Computed values

* α-Al2O3 (space group R-3c), gallium-on-aluminum substitution (GaAl), charge +1, spin 1/2, about C1 symmetry, nucleus: Al with 6 O at 1.83 to 2.03 Å, 2.03 Å from the atom with the most spin: PBEsol on HSE06 geometries (remark: the isotropic part lacks core polarization) isotropic ²⁷Al hyperfine coupling a -6.91 MHz, axial ²⁷Al hyperfine coupling b (A∥ = a + 2b) 0.43 MHz